{"compound": "intermetallic NbW(100) slab", "space_group": "#65", "system": "thickness t = 9.6 Å", "method": "GGA-PBEsol", "mean distance to the nearest neighbour [Å]": 2.693, "distance between the film's outermost nuclei [Å]": 7.954, "shortest distance between two atoms [Å]": 2.625}
{"compound": "Al2InP2As(100) slab", "space_group": "#44", "system": "thickness t = 4.0 Å", "method": "GGA-PBEsol", "mean distance to the nearest neighbour [Å]": 2.358, "distance between the film's outermost nuclei [Å]": 2.637, "shortest distance between two atoms [Å]": 2.298}